| formula | space group | functional | result |
|---|---|---|---|
| trigonal Ga2Ir2MgY | No. 164 | r²SCAN | resistivity times mean free path along worst axis 69.8 ×10⁻¹⁶ Ω m² |
| monoclinic ThTl2Cl6 | No. 14 | r2SCAN+rVV10 shifted to the HSE06 gap | refractive index at long wavelengths 1.89; electronic permittivity 3.57; refractive index at 589 nm 1.93; birefringence at long wavelengths 0.011; birefringence at 589 nm 0.013; Abbe number 29 |
| RbBrCl3 | P1 | r2SCAN+rVV10 | mean Bader basin volume (Rb) 28.4 Å³; mean Bader basin volume (Br) 32.3 Å³; mean Bader basin volume (Cl) 30.9 Å³ |
| Ca3CrN4 | Pbca | r²SCAN | electron density of states mass 2.3 m_e; effective density of conduction states at 300 K 9e+19 per cm³; distance to the next conduction band 0.00 eV; hole mass 5.4 m_e; hole density of states mass 8.7 m_e; effective density of valence states at 300 K 6.4e+20 per cm³ |
| monoclinic NaHIBr | No. 8 | r2SCAN+SOC | valence split off energy 0.91 eV; valence spin splitting 21 meV; valence spin splitting coefficient α 0.23 eV Å; conduction spin splitting 9 meV; conduction spin splitting coefficient α 0.07 eV Å |
| triclinic NaZnAsO4·2H2O | No. 2 | HSE06 | calculated least direct gap 5.33 eV; calculated band gap with spin-orbit coupling 5.28 eV |
| Nb4InC2As | P-6m2 | r²SCAN | plasma frequency 4.14 eV; rms Fermi velocity 4.91 ×10⁵ m/s; resistivity times mean free path 15.0 ×10⁻¹⁶ Ω m²; lowest plasma frequency 2.56 eV; highest plasma frequency 4.73 eV; resistivity times mean free path along best axis 11.6 ×10⁻¹⁶ Ω m² |
| trigonal VBiCsI6 | No. 149 | HSE06 | calculated band gap 3.03 eV |